* CsPbSnBr5 [Fmmm], on the lattice of CsPbSnCl5: DFT-PBE calculated band gap 2.53 eV